With r2SCAN+rVV10 shifted to the HSE06 gap, we obtain for rhombohedral CsNa<sub>2</sub>InBr<sub>6</sub> (R3, #146) a n<sub>o</sub>(589 nm) of 1.83 and a refractive index n<sub>c</sub> at 589 nm of 1.84. With r2SCAN shifted to the HSE06 gap, we obtain for triclinic Ba<sub>4</sub>Bi<sub>2</sub>O<sub>9</sub> (P-1, #2) a refractive index at 589 nm in a direction 30° from the a axis of 2.21, a principal refractive index at 589 nm (axis inclined 38° to c) of 2.22 and an index of refraction at 13° to the b-axis for a wavelength of 589 nm of 2.26. Calculations on orthorhombic KCaIBr<sub>2</sub> (Cmcm, #63) with r2SCAN+rVV10 shifted to the HSE06 gap yield a n<sub>a</sub>(589 nm) of 1.82, an index of refraction for b-polarized light (589 nm) of 1.82 and a refractive index n<sub>c</sub> at 589 nm of 1.85. Calculations on monoclinic Ag<sub>2</sub>HgSiSe<sub>3</sub>S (Cm, #8) with r2SCAN+rVV10 shifted to the HSE06 gap yield a RI at 589 nm (almost normal to the bc plane) of 2.89, an index of refraction for b-polarized light (589 nm) of 3.18 and a principal refractive index at 589 nm (axis inclined 9° to c) of 3.20. With r2SCAN+rVV10 shifted to the HSE06 gap, we obtain for trigonal NaCdInBr<sub>6</sub> (P312, #149) a n<sub>o</sub>(589 nm) of 1.98 and a refractive index n<sub>c</sub> at 589 nm of 1.96. With r2SCAN shifted to the HSE06 gap, we obtain for monoclinic KIr(PO<sub>4</sub>)<sub>2</sub> (C2/m, #12) an index of refraction at 4° to the b-axis for a wavelength of 589 nm of 4.49, a refractive index at 589 nm in a direction 31° from the a axis of 2.09 and a principal refractive index at 589 nm (axis inclined 26° to c) of 2.58. With r2SCAN+U shifted to the HSE06 gap, we obtain for monoclinic Cr<sub>2</sub>PaMoO<sub>8</sub> (C2, #5) a principal refractive index at 589 nm (axis inclined 5° to c) of 2.64, an index of refraction for b-polarized light (589 nm) of 2.64 and a RI at 589 nm (almost normal to the bc plane) of 2.78. Calculations on orthorhombic Na<sub>2</sub>CuAs (Cmcm, #63) with r2SCAN shifted to the HSE06 gap yield a n<sub>a</sub>(589 nm) of 2.86, an index of refraction for b-polarized light (589 nm) of 3.85 and a refractive index n<sub>c</sub> at 589 nm of 2.21. Calculations on rhombohedral Na<sub>2</sub>TlSnBr<sub>6</sub> (R3, #146) with r2SCAN+rVV10 shifted to the HSE06 gap yield a n<sub>o</sub>(589 nm) of 1.84 and a refractive index n<sub>c</sub> at 589 nm of 1.83. With r2SCAN shifted to the HSE06 gap with spin–orbit coupling, we obtain for monoclinic BiPtF<sub>7</sub> (P2<sub>1</sub>/c, #14) an index of refraction for b-polarized light (589 nm) of 1.82, a refractive index at 589 nm in a direction 13° from the a axis of 1.85 and a principal refractive index at 589 nm (axis inclined 41° to c) of 1.86. Calculations on Rb2LiBS3 (C2) with r2SCAN+rVV10 shifted to the HSE06 gap yield a refractive index at 589 nm in a direction 47° from the a axis of 1.82, an index of refraction for b-polarized light (589 nm) of 1.98 and a principal refractive index at 589 nm (axis inclined 31° to c) of 2.01. With r2SCAN+rVV10 shifted to the HSE06 gap, we obtain for C2H7BaO8P (P21/c) a refractive index at 589 nm in a direction 6° from the a axis of 1.56, an index of refraction for b-polarized light (589 nm) of 1.63 and a refractive index (589 nm, nearly ⊥ ab plane) of 1.64. Calculations on monoclinic EuPSe<sub>3</sub> (P2<sub>1</sub>/c, #14) with r2SCAN+rVV10 shifted to the HSE06 gap yield an index of refraction for b-polarized light (589 nm) of 2.85, a principal refractive index at 589 nm (axis inclined 60° to c) of 2.87 and a refractive index at 589 nm in a direction 26° from the a axis of 2.92. With r2SCAN+U shifted to the HSE06 gap, we obtain for triclinic Ti<sub>3</sub>TaO<sub>8</sub> (P1, #1) a principal refractive index at 589 nm (axis inclined 46° to c) of 2.09, an index of refraction at 45° to the b-axis for a wavelength of 589 nm of 2.28 and a principal refractive index at 589 nm (axis inclined 45° to c) of 2.37. Calculations on K2ThS3 (C2/m) with r2SCAN+rVV10 shifted to the HSE06 gap yield a refractive index n for 589 nm light polarised normal to (001) of 2.12, an index of refraction for b-polarized light (589 nm) of 2.21 and a n<sub>a</sub>(589 nm) of 2.21. Calculations on orthorhombic CsU<sub>2</sub>O<sub>4</sub>F<sub>5</sub> (Cmcm, #63) with r2SCAN shifted to the HSE06 gap yield a n<sub>a</sub>(589 nm) of 1.56, an index of refraction for b-polarized light (589 nm) of 1.73 and a refractive index n<sub>c</sub> at 589 nm of 1.55.